Simulation summary

We ran r²SCAN + spin-orbit coupling on BaGeS2 in #14 and found that its r2SCAN gap with the coupling is 2.19 eV.
Experimentally, ZnSe (F-43m) has a band gap of 2.8 eV (0 K). We ran r²SCAN + spin-orbit coupling on 6H-ZnSe in P63mc and found that its r2SCAN gap with the coupling is 1.76 eV.
When Rb2GeSi3O9 in #176 is calculated with r²SCAN + spin-orbit coupling, the r2SCAN gap with the coupling is 5.16 eV.
When Pb2InI5 in #140 is calculated with r²SCAN + spin-orbit coupling, the r2SCAN gap with the coupling is 1.66 eV.
We ran r²SCAN + spin-orbit coupling on TlPaBr6 in #148 and found that its r2SCAN gap with the coupling is 1.81 eV.
We ran r²SCAN + spin-orbit coupling on BaPb(CO3)2 in C2/c and found that its r2SCAN gap with the coupling is 4.27 eV.
We ran r²SCAN + spin-orbit coupling on Ca3P6O6N8 in #147 and found that its r2SCAN gap with the coupling is 4.83 eV.
When NaYSiS4 in P21/m is calculated with r²SCAN + spin-orbit coupling, the r2SCAN gap with the coupling is 2.78 eV.
When PdO2 in #64 is calculated with r²SCAN + spin-orbit coupling, the r2SCAN gap with the coupling is 1.26 eV.
When CaHf(BO3)2 in #148 is calculated with r²SCAN + spin-orbit coupling, the r2SCAN gap with the coupling is 5.69 eV.
When K2Hg(NO3)2 in #12 is calculated with r²SCAN + spin-orbit coupling, the r2SCAN gap with the coupling is 3.40 eV.
We ran r²SCAN + spin-orbit coupling on C14H40N6O16 in #2 and found that its r2SCAN gap with the coupling is 3.87 eV.
We ran r²SCAN + spin-orbit coupling on LiAu3ZrTe4 in P-43m and found that its r2SCAN gap with the coupling is 1.11 eV.
When KTi(CO3)(PO4) in #4 is calculated with r²SCAN + spin-orbit coupling, the r2SCAN gap with the coupling is 3.36 eV.
We ran r²SCAN + spin-orbit coupling on K2TlVO4 in Pmmn and found that its r2SCAN gap with the coupling is 3.50 eV.
We ran r²SCAN + spin-orbit coupling on Sr3NiP2 in #62 and found that its r2SCAN gap with the coupling is 0.09 eV.